Within rev-vdW-DF2, the reaction Co(PF2)(PF3)* → Co(PF2)* + PF3* on Al/Co-terminated CoAl(110) (remark: the saddle has no imaginary mode on a rigid slab; an earlier saddle may be higher) is found to have a Co-F distance in the transition state (breaking bond) of 2.26 Å, a net Bader charge on the adsorbate in the transition state of -0.57 e and a zero-point correction to the forward barrier of -0.03 eV.

Within PBE0-D3(BJ)//ωB97X-D3(BJ), the gas-phase dissociative electron attachment e⁻ + SnCl2(OtBu) → SnCl2⁻ + OtBu (remark: not checked against measurements) is found to have a thermochemical threshold energy at 0 K of -0.24 eV.

Within ωB97M-V//PBE0-D3(BJ), the gas-phase reaction Si(NMe2)3(hmds) → Si(NMe2)3 + hmds (hmds: bis(trimethylsilyl)amido) (remark: not checked against measurements) is found to have a bond dissociation enthalpy at 298 K of 491.3 kJ/mol, a Gibbs energy of reaction at 298 K and 1 bar of 411 kJ/mol, a Gibbs energy of reaction at 500 K and 1 bar of 358 kJ/mol and a Gibbs energy of reaction at 700 K and 1 bar of 306 kJ/mol.

In(CH3)3/Pt(111) (clean surface) (coverage 0.94 per nm², reacted: split into InCH3 (on Pt) and 2 × CH3 (on Pt), 2 In-C bonds opened) was studied in r2SCAN+rVV10 (remark: this method missed its lab check), where its reactive adsorption energy from the gas (negative if exothermic) equals -4.36 eV.

Within HSE06 hybrid DFT, Lu/Nb co-substituted Pca2₁ ZrO2 (Lu on 12.5% of cation sites, Nb on 12.5% of cation sites) (0 GPa, Zr24Lu4Nb4O64 quasirandom supercell, single configuration) (remark: not checked against measurements) is found to have a Hill bulk modulus of 171 GPa and a Hill shear modulus of 98 GPa.

Within HSE06 hybrid DFT, the N–vacancy complex (N_O–V_O) in alpha-Al2O3 (space group #167) (charge 0, spin 1/2, about C1 symmetry, nucleus: Al with 5 O at 1.84 to 1.94 Å, 3.39 Å from the atom with the most spin) (remark: the isotropic part lacks core polarization) is found to have a principal ²⁷Al hyperfine value (smallest in size) of 167 MHz, a principal ²⁷Al hyperfine value (middle in size) of 167 MHz and a principal ²⁷Al hyperfine value (largest in size) of 209 MHz.

Within r2SCAN+rVV10 + harmonic transition-state theory on rescaled rev-vdW-DF2 geometries and vibrations, outward diffusion of F at the stepped Mo(321) surface (1.8 F atoms/nm², from its most stable site 2.15 to 4.3 Å deep to that up to 2.15 Å deep) (remark: not checked against measurements) is found to have a log10 of the rate constant in s⁻¹ (200 °C) of 10.9, a log10 of the rate constant in s⁻¹ (300 °C) of 11.2 and a log10 of the rate constant in s⁻¹ (400 °C) of 11.5.

Within r2SCAN+rVV10, SiH2(NMe2)2 adsorbed on α-cristobalite SiO2(101) with 2.4 OSiMe3 and 2.4 OH per nm² (molecular adsorbate, areal density 0.61 nm⁻²) (remark: not checked against measurements; distant slab atoms move, so it may depend on the cell's size; one of several forms of this termination) is found to have an adsorption energy (negative if bound) of -0.70 eV.

Hf-site Pd in monoclinic HfO2 was studied in r2SCAN meta-GGA, where its Bader charge of the Pd atom (defect charge 0) equals 1.52 e, its Bader charge of the Pd atom (defect charge -1) equals 1.32 e, its Bader charge of the Pd atom (defect charge -2) equals 0.93 e, its Bader charge of the Pd atom (defect charge -3) equals 0.60 e and its Bader charge of the Pd atom (defect charge -4) equals 0.09 e.

P on O's site in rutile SnO2 (space group P42/mnm) (in its lowest form at each charge) was studied in HSE06 hybrid DFT (remark: the same atoms are lower as another defect; a doubtful state; not checked against measurements), where its change in formation energy at a hydrostatic volume change of -1.5% (charge +3, Fermi level at the valence band top) equals 449 meV, its change in formation energy at a hydrostatic volume change of +1.5% (charge +3, Fermi level at the valence band top) equals -474 meV, its change in formation energy at -2% biaxial strain in the (001) plane (charge +3, Fermi level at the valence band top) equals 790 meV, its change in formation energy at +2% biaxial strain in the (001) plane (charge +3, Fermi level at the valence band top) equals -923 meV, its change in formation energy at -1% strain under uniaxial stress along [100] in the most favourable orientation (charge +3, Fermi level at the valence band top) equals 58 meV and its change in formation energy at +1% strain under uniaxial stress along [100] in the most favourable orientation (charge +3, Fermi level at the valence band top) equals -124 meV.

Within r2SCAN meta-GGA, C at the Σ5 (001) twist grain boundary in fcc Rh (interstitial, 2.77 solute atoms per nm²) is found to have a shortest C-Rh distance of 1.99 Å, a Bader charge of the C solute of -0.56 e and an expansion normal to the boundary, relative to the clean one of 0.12 Å.

Within LAK on r2SCAN geometries, an In atom (bonded to 5 O at 2.09 to 2.16 Å) in In2O3 in the amorphous phase (pristine structure from quench run 3) (remark: such values missed their lab check, which had only other elements; a learned potential made the glass; the sign means little, as η is near 1) is found to have a quadrupole coupling C_Q of ¹¹⁵In of -184 MHz.

The reaction SiMe3(NMe2) → SiMe3* + NMe2* (dissociative adsorption) on bare Al(111) (1.10 nm² cell) was studied in RPBE//r2SCAN+rVV10 (remark: not checked against measurements), where its adsorption energy before reaction (negative if bound) equals 0.43 eV and its reaction energy (from the separated reactants to the product) equals 0.96 eV.

diffusion of the interstitial N along the Σ3 (111)[1-10] symmetric tilt grain boundary in CsCl-type RuAl was studied in RPBE (remark: not checked against measurements), where its segregation energy from the same defect in bulk RuAl (negative if bound) equals 0.16 eV.

Within LC-ωPBE-D3(BJ)/SMD//B3LYP-D4, hydrolysis of the Al–O bond in the Al2O3 cluster model Al(OH)F(H2O)-OAl(OH)2(H2O) by H2O in aqueous solution (hydrolyzed in pure water, 3 more waters included explicitly) (remark: this method missed its lab check; the change with temperature is unreliable; the metal has fewer neighbors than in many solids, so may react far more easily than its film; the metal may hold too few waters; ωB97M-V's barriers on metals are below measured ones; forms with a further bridge, which can be much lower, were left out) is found to have a log10 of the Eyring rate per bond in s⁻¹ (80 °C, in pure water) of 7.5 and a log10 of the Eyring rate per bond in s⁻¹ (160 °C, in pure water) of 7.2.

A surface O atom (bonded to H and Al, and to Hf of the adsorbate; donating an H bond to O; level with the adsorbate-free surface's top heavy atom; one of 2 alike) beside intact adsorbed HfCl4 on AlN(10-10), with one OH on each top Al and one H on each top N (coverage 1.08 per nm²) was studied in r2SCAN+rVV10 (remark: the surface is metastable, as it has a lower form), where its bond length O-H equals 0.98 Å, its bond length O-Al equals 1.77 Å, its bond length O-Hf (to the adsorbate) equals 2.23 Å and its hydrogen-bond length from H to its acceptor (donated to O) equals 1.93 Å.